DFT results

an O vacancy in amorphous In-Ga oxide (In:Ga = 1:2), mean over sites; r2SCAN (remark: a learned potential made the glass; not checked against measurements); lowest single-hop migration barrier of the vacancy in charge state +2 0.68 eV
an O vacancy holding one H in amorphous In-Zn oxide (In:Zn = 1:5), mean over sites; r2SCAN (remark: a learned potential made the glass; not checked against measurements; in r2SCAN it would probably ionise first at some sites); min. single-hop energy barrier for hydroxyl formation from H bound to metal, charge state +1 1.26 eV
interstitial H in a non-crystalline In-Ga-Zn mixed oxide (In:Ga:Zn = 2:3:1 by moles of metal), mean across sites; HSE06 (relaxed in HSE06) (remark: a learned potential made the glass; not checked against measurements; only 13 of 32 sites gave a value; in r2SCAN it would probably ionise first at some sites; a larger cell would probably lower r2SCAN's barrier at some sites); min. single-hop energy barrier for hydroxyl formation from H bound to metal, charge state -1 1.15 eV
O vacancy that has trapped two H in amorphous In–Ga–Zn oxide of composition In:Ga:Zn = 2:1:2, mean across sites; HISS (remark: a learned potential made the glass; not checked against measurements); lowest single-jump barrier, M–H → M′–H, charge 0 0.61 eV
one H atom captured by and sitting in an O vacancy of amorphous InGaZnO4, mean across sites; r2SCAN (remark: a learned potential made the glass; not checked against measurements; in r2SCAN it would probably ionise first at some sites); min. single-hop energy barrier for hydroxyl formation from H bound to metal, charge state +1 1.27 eV; lowest single-jump barrier, M–H → M′–H, charge +1 1.84 eV
O vacancy that has trapped two H in amorphous In–Ga–Zn oxide of composition In:Ga:Zn = 5:1:6, mean across sites; DD-PBE0 (remark: a learned potential made the glass; not checked against measurements); lowest single-jump barrier, M–H → M′–H, charge 0 0.70 eV
H interstitial in amorphous Ga-Zn-O (Ga:Zn = 5:1), local coordination 2 Ga, mean of 6 sites; HSE06 (remark: a learned potential made the glass; not checked against measurements); min. single-hop energy barrier for hydroxyl formation from H bound to metal, charge state -1 1.20 eV
an O vacancy in amorphous In-Ga oxide (In:Ga = 2:1), mean over sites; HSE06 (relaxed in HSE06) (remark: a learned potential made the glass; not checked against measurements); lowest single-hop migration barrier of the vacancy in charge state +2 0.54 eV
H interstitial defect in amorphous Ga2O3, mean over 27 sites with 2 Ga around the hydroxyl's O; HSE06 (remark: a learned potential made the glass; not checked against measurements); lowest single-hop barrier for proton transfer to another O, charge +1 0.69 eV
oxygen vacancy in amorphous mixed Ga–Zn oxide, metal ratio Ga:Zn = 1:2, site-averaged (8 sites), O site coordinated by 1 Ga + 3 Zn; HSE06 (remark: a learned potential made the glass; not checked against measurements); lowest single-hop migration barrier of the vacancy in charge state +2 0.69 eV
O vacancy that has trapped two H in amorphous In–Ga–Zn oxide of composition In:Ga:Zn = 1:2:1, mean across sites; DD-PBE0 (remark: a learned potential made the glass; not checked against measurements); metal-to-oxygen transfer barrier for one of two metal-bound H (lowest single hop, giving M–H and OH, charge state 0) 1.21 eV; lowest single-jump barrier, M–H → M′–H, charge 0 0.68 eV
an O vacancy holding one H in amorphous In-Ga-Zn oxide (In:Ga:Zn = 4:2:3), mean over sites; HISS (remark: a learned potential made the glass; not checked against measurements; in r2SCAN it would probably ionise first at some sites); min. single-hop energy barrier for hydroxyl formation from H bound to metal, charge state +1 1.47 eV; lowest single-jump barrier, M–H → M′–H, charge +1 1.88 eV
interstitial H in amorphous In-Ga oxide (In:Ga = 1:5), mean over sites; HSE06 (relaxed in HSE06) (remark: a learned potential made the glass; not checked against measurements; in r2SCAN it would probably ionise first at some sites); lowest single-jump barrier, M–H → M′–H, charge -1 0.81 eV
molecule of H2 occupying an interstice in an amorphous oxide of Ga and Zn in the atomic ratio 1:5, mean over sites next to voids; HSE06 (relaxed in HSE06) (remark: a learned potential made the glass; not checked against measurements); lowest elementary-step barrier from H2 to a metal-bound hydrogen atom and a hydroxyl group in the 0 charge state 0.54 eV; lowest single-hop migration barrier of H2 in charge state 0 0.81 eV
interstitial H in amorphous In-Zn oxide (In:Zn = 1:1), mean over sites; HSE06 (relaxed in HSE06) (remark: a learned potential made the glass; not checked against measurements; in r2SCAN it would probably ionise first at some sites; a larger cell would probably lower r2SCAN's barrier at some sites); lowest single-jump barrier, M–H → M′–H, charge -1 0.81 eV
O vacancy holding one H in amorphous In-Ga oxide (In:Ga = 1:1), average of 8 sites, each surrounded by 1 In + 2 Ga; HSE06 (remark: a learned potential made the glass; not checked against measurements; in r2SCAN it would probably ionise first at some sites); min. single-hop energy barrier for hydroxyl formation from H bound to metal, charge state +1 1.36 eV; lowest single-jump barrier, M–H → M′–H, charge +1 1.62 eV